Simulation summary

## zincblende gallium monophosphide in No. 216, vacancy–Ge defect pair (v_Ga–Ge_Ga), in the lowest-energy configuration along its migration path
hybrid DFT (HSE06) results
remark: not checked against measurements
lowest principal value of the defect elastic dipole, q = -2, Fermi energy at the valence-band maximum (expansion positive): -7.8 eV
intermediate principal value of the force dipole tensor (elastic dipole, positive for dilation of the crystal) in the -2 charge state, EF at the valence band top: -7.5 eV
P_max(q = -2, EF = E_VBM), largest eigenvalue of the elastic dipole tensor (positive = expansion): -6.9 eV

## aqueous-phase oxidation by the HO2⁻ anion of the Ge–H bond in SiGe modeled as a GeH(SiH3)F–H cluster, 1 M etchant, +3 explicit H2O, multi-step oxidation
ωB97M-V/SMD//B3LYP-D4 results
remark: this method missed its lab check
electronic energy of the reactant complex relative to the isolated reactants: -23.9 kJ mol⁻¹
ΔE_elec of the intermediate (adduct) vs. separated reactants: -76.7 kJ mol⁻¹
electronic energy of the product complex relative to the isolated reactants: -457.3 kJ mol⁻¹

## ordered Hf0.5Zr0.5O2 in No. 7, migration of the Be interstitial, an ordered alloy, path: the lowest for long-range travel along one line, charge +2
hybrid DFT (HSE06) results
remark: a rival form or path lies close; not checked against measurements
migration volume (positive if pressure raises the barrier): -0.2 Å³
slope of migration energy vs. tensile biaxial strain in the (001) plane: 4 meV/%
strain sensitivity of the diffusion (migration) barrier, ∂Em/∂ε, uniaxial stress along [100], tension positive: 11 meV/%

## TaBr4⁺ formation from gas-phase TaClBr4 (e⁻ + TaClBr4 → TaBr4⁺ + Cl + 2e⁻)
ωB97M-V//ωB97X-D3(BJ) results
remark: not checked against measurements
thermochemical onset at 0 K: 10.46 eV

## monoclinic hafnium(IV) oxide in No. 14, P-on-O substitution (P_O), charge +2, spin 1/2, on the O site with 3 Hf at a mean 2.08 Å, about C1 symmetry, nucleus: Hf with 6 O at 2.03 to 2.27 Å and 1 P at 2.82 Å, 2.82 Å from the atom with the most spin
hybrid DFT (HSE06) results
remark: this charge is never the stable one
Voronoi atomic spin population ρ: 0.081 electrons
integrated s spin density inside the atomic PAW sphere: 0.001 electrons
site-projected net spin of p character (PAW sphere): 0.005 electrons
integrated d spin density inside the atomic PAW sphere: 0.041 electrons

## amorphous SiO2 with 4.1 OH/nm², reaction O-[C4H12NSi]* + HfCp(NMe2)3 → O-Hf(C5H5)(NMe2)2* + [C4H12NSi]NMe2 (HfCp(NMe2)3 = (cyclopentadienyl)tris(dimethylamido)hafnium) at a full inhibitor layer of bis(dimethylamino)dimethylsilane (bound by SiMe2(NMe2)2 + H* → SiC4H12N* + C2H7N; 2.1 per nm²), supercell area of 1.45 nm²
ωB97M-V//r²SCAN+rVV10 results
remark: not checked against measurements; one patch of a glass that a learned potential made; the slab has a lower form
energy of the adsorbed products relative to the separated reactants: 0.14 eV
reaction energy to the fully separated products, referenced to the separated reactants: -0.53 eV

## adsorbed CH3C(CH2)(CH3)N on W(110)
rev-vdW-DF2 results
remark: this method missed its lab check
formation energy relative to CH4(g), NH3(g) and H2(g): 0.95 eV

## H at an interstitial site in amorphous Ga-Zn oxide (Ga:Zn = 1:5 at. ratio), S4 (150-atom structural model)
hybrid DFT (HSE06) results
remark: a learned potential made the glass; not checked against measurements; the RPA puts such levels lower in energy
Ec − E(+1/-1) between the ground-state sites of the two charge states (q = -1: hydride only): -0.40 eV
energy separation EC − ET for the +1/-1 transition between the lowest-energy sites of the two charge states: -0.40 eV

## uncovered (111) face of CoSi2 with a terminal silicon–cobalt–silicon trilayer, surface Co atom (bonded to 7 Si, and to Al of the adsorbate; 0.6 Å below the adsorbate-free surface's top heavy atom; one of 2 alike) beside reacted AlHMe2 (split into CH3Al (on Co and Si), H (on Co and Si) and CH3 (on Si)), adsorption density 0.91 nm⁻²
RPBE ΔSCF on r²SCAN+rVV10 geometries results
remark: its lab check passed, but had no case like this; other products may be lower
Co 2p3/2 chemical shift referenced to the substrate's own Co 2p3/2 line: -0.27 eV

## GaCl3 on amorphous InGaZnO4 with 6.9 OH/nm², coverage 0.86 per nm², reacted: split into GaCl2 (on O) and Cl (on Zn), 1 Ga-Cl bond opened
rev-vdW-DF2//r²SCAN+rVV10 results
remark: not checked against measurements; one small patch, and a learned potential made the glass; counts from the monomer, though the vapour can be largely dimers; the surface is metastable, as it has a lower form; other products may be lower
reactive chemisorption energy, gas-phase reference (negative = exothermic): -2.14 eV

## O at the asymmetric 35.4° grain boundary (1 -4 1)/(-11 -4 5) (Σ27) in bcc Mo, lowest-energy configuration from the search, coverage 1.58 nm⁻²
DFT (r2SCAN) results
remark: the solute changed the boundary's structure
min. O-Mo interatomic distance, d_min: 2.03 Å
mean QTAIM charge of the O solute atoms: -1.19 e
⟨V_Voronoi⟩ of solute O: 12.2 Å³

## clean Cu(111), reaction MeSO3H → O3SMe* + H* (by O-H scission; MeSO3H = methanesulfonic acid), supercell area of 0.88 nm²
r²SCAN+rVV10 results
dTS(O–H) of the bond cleaved in the reaction: 1.30 Å
lower bound on the imaginary frequency of the transition state: 1241 cm⁻¹
zero-point correction to the TS energy referenced to the separated reactants: -0.20 eV

## an isolated pair of neutral Ti and Bi atoms, lowest electronic state found, the interaction energy over the bare nuclei's repulsion
scalar-relativistic r²SCAN results
remark: not checked against measurements; r2SCAN's free Ti atom has a configuration that isn't the lowest in CCSD(T); lacks spin-orbit coupling, which matters here
φ(r = 1.1 Å): 0.00564
φ(r = 1.2 Å): 0.00417
φ(r = 1.3 Å): 0.00302
φ(r = 1.4 Å): 0.00218
φ(r = 1.5 Å): 0.00157
φ(r = 1.6 Å): 0.00110

## bare, unpassivated NiSi(010) (space group No. 62, Pnma setting, b shortest), C atom (in C10H10Ru; bonded to H and 2 C, and to Si of the surface) of reacted RuCp2 (rearranged), adsorption density 0.89 nm⁻²
r²SCAN+rVV10 results
remark: the thin slab distorts; the surface is metastable, as it has a lower form; other products may be lower
internuclear distance of the carbon-hydrogen bond: 1.11 Å
C–C bond length: 1.51 Å
carbon–silicon bond distance to the surface: 1.92 Å
z coordinate relative to the highest non-hydrogen atom of the slab without adsorbate: 1.9 Å

## monoclinic (P21/c) ZrO2 with Al on 12.5% of the cation sites and compensating vacancies on 3.12% of the O sites, with the dopants filling adjacent cation planes in turn, normal to the polar phase's a axis, σ = 0, Zr28Al4O62 supercell
r²SCAN+rVV10 results
density (ρ): 5.553 g/cm3
ω_eff of the polar phonons: 346 cm⁻¹

## aluminum interstitial in amorphous Al2SiO5, in charge state +1, EF = (E_VBM + E_CBM)/2, averaged over the most favourable site per cell
DD-PBE0 on r²SCAN geometries results
remark: not checked against measurements; a learned potential made the glass
solution energy (atomic Al reference): -4.24 eV

## CHNH* fragmentation step giving CH* + NH* on a Ti5Si3(0001) slab with an Si/Ti mixed termination
RPBE//rev-vdW-DF2 results
remark: its magnetic state may differ from rev-vdW-DF2's; the program warned about an electronic state
barrier height from the adsorbed reactant to the transition state: 1.02 eV

## gaseous Ir(PF3)⁻, singlet, anion of: (trifluorophosphine)iridium
PBE0-D3(BJ)//ωB97X-D3(BJ) results
remark: a ground state's spin is unsure
E(triplet) − E(singlet): 0.21 eV

## α-Al2O3 (0001), hydroxylated to 15.3 bridging OH per nm², with 0.7 HF adsorbed per nm², cell area 1.37 nm²
r²SCAN+rVV10 results
remark: a rebuilt layer, which a real surface needn't reach
change in the vacuum level from the unmodified surface, with potentials aligned deep in the slab: 0.08 eV

## bare RuAl(110) surface, C atom (in C5MoO5; bonded to O and Mo, and to 2 Ru and Al of the surface) of reacted Mo(CO)6 (split into C5MoO5 (on Al and Ru) and CO (on Al and Ru)), adsorption density 1.00 nm⁻²
PBEsol ΔSCF on r²SCAN+rVV10 geometries results
remark: its lab check passed, but had no case like this; other products may be lower
C 1s binding energy (referenced to the Fermi level, calibrated to one measured line): 285.24 eV

## titanium trialuminide (Al3Ti) in No. 139, freestanding 1.07-nm-thick (001)-oriented thin film, D022 structure, 5 atomic layers, both faces Al-terminated
DFT (r2SCAN) results
remark: this method missed its lab check on elements' work functions
work function Φ: 4.23 eV

## B3-type AlN with Cr at 25% cation-site occupancy, fully relaxed Al36Cr12N48 supercell, one special quasi-random structure
r²SCAN+rVV10 results
remark: not checked against measurements; an electronic state is unsure
a lattice parameter: 4.396 Å

## an adatom of Ti on the Se face on free-standing monolayer WSSe (Janus 2H)
r²SCAN+rVV10 + SOC results
remark: the same atoms are lower as another defect; such values missed their lab check
donor level (+1/0) above Ev: 0.72 eV
donor level (+1/0) below Ec: 0.86 eV
vacuum-referenced (+1/0) charge transition level: -4.71 eV
acceptor level (0/−1) above Ev: 1.83 eV
acceptor level (0/−1) below Ec: -0.25 eV
vacuum-referenced (0/-1) charge transition level: -3.59 eV

## bare Ru(0001), reaction HfCl4 → HfCl3* + Cl* at a full inhibitor layer of ethanethiol (bound by EtSH → C2H5S* + ½ H2; 6.3 per nm²), 1.57 nm² cell
rev-vdW-DF2//r²SCAN+rVV10 results
remark: not checked against measurements; a higher saddle may lie on the way; from a constrained structure, not a true saddle; the inhibitors move aside, over an unknown barrier
transition-state energy relative to the separated reactants: 2.84 eV
transition-state energy relative to the adsorbed state: 3.11 eV
ΔETS, inhibited minus uninhibited surface, each at its best site: 5.16 eV